Calculated properties

P-4m2 HgCdTe2(100) [zincblende (110)] on I-42d AgInTe2(110), fit 2 was studied in r²SCAN+rVV10 (remark: not checked against measurements), where its valence-band offset (HgCdTe2 minus AgInTe2) equals -0.11 eV and its conduction-band offset (HgCdTe2 minus AgInTe2) equals -0.44 eV.

As in place of Si at the interface of NiSi(001) on Si(001) (0.56×10¹⁴ per cm²) was studied in DFT-r2SCAN (remark: the contact is strongly strained; the reference site may not be converged; an idealized interface; this method failed its lab check), where its impurity energy at the interface relative to the Si interior equals -0.73 eV and its E(solute at interface) − E(solute in bulk NiSi) equals -1.11 eV.

Mg on AlAs(110) was studied in r²SCAN with HSE06 band edges (remark: this method failed a lab check: a barrier's change between two contacts on one III–V crystal; this method failed a lab check: a barrier's change between two nitrides or other such compounds on Si or Ge), where its electron injection barrier equals 0.82 eV and its hole injection barrier equals 1.17 eV.

AuSn4(010) covered by SrPd5(0001) was studied in r²SCAN+rVV10, where its separation work equals 2.97 J m⁻², its shortest film–substrate distance equals 2.65 Å and its ΔΦ (SrPd5 relative to AuSn4) equals 0.71 eV.

Within DFT-r2SCAN, the ScCo/SiGe(110) metal-semiconductor junction is found to have a γ_int of -0.63 J m⁻².

Within r²SCAN+rVV10 with HSE06 band edges, I-42d CuGaSe2(101) on P63mc InN(11-20) is found to have a valence-band offset (CuGaSe2 minus InN) of 0.44 eV and a conduction-band offset (CuGaSe2 minus InN) of 1.12 eV.

Within HSE06 with r²SCAN's spin-orbit shift, 1L-Mo0.75W0.25S2/1L-HfS2 is found to have a calculated E_g(HfS2) of 2.007 eV and a calculated E_g(Mo0.75W0.25S2) of 2.064 eV.

Within DFT-r2SCAN, Se in place of Si at the interface of MoSi2(110) on Si(001) (0.56×10¹⁴ per cm²) (remark: the reference site may not be converged; an idealized interface; this method failed its lab check) is found to have an impurity energy at the interface relative to the Si interior of -2.29 eV and an E(solute at interface) − E(solute in bulk MoSi2) of -2.84 eV.